{"formula": "amorphous HfO2 with a surface F density of 6.7 nm⁻²", "case": "reaction HfCp(NMe2)3 → Hf(C5H5)(NMe2)2* + NMe2* (HfCp(NMe2)3 = (cyclopentadienyl)tris(dimethylamido)hafnium), A = 1.19 nm², P = 10 Pa", "xc": "transition-state theory on ωB97M-V//r2SCAN+rVV10", "remark": "r2SCAN+rVV10 missed its lab check on sticking probabilities; a higher saddle may lie on the way; no saddle was found; one patch of a glass that a learned potential made; the product can fall back, so it assumes a further step that takes 1 s; the slab has a lower form", "log10 of the net rate per site in s⁻¹ at 150 °C, for this reaction in the absence of competing ones": 4.1, "log10 of the net rate per site in s⁻¹ at 250 °C, for this reaction in the absence of competing ones": 4.1, "log10 of the net rate per site in s⁻¹ at 350 °C, for this reaction in the absence of competing ones": 3.2, "log10 of the net rate per site in s⁻¹ at 450 °C, for this reaction in the absence of competing ones": 0.5}